Computed values

Task: estimate the r2SCAN+rVV10 result for the reaction Hf(NMe2)4 → C8H23HfN4* + H* (by C-H scission; Hf(NMe2)4 = tetrakis(dimethylamido)hafnium) at a full inhibitor layer of C6H6 (bound by C6H6 → C6H6*; 2.5 per nm²) on clean Ru(0001) surface (1.57 nm² supercell) (remark: includes a rearrangement of the surface; the inhibitors move aside, over an unknown barrier).
Answer: Bader charge of the reacting C atom at the transition state 0.34 e and Bader charge of the reacting H atom at the transition state -0.14 e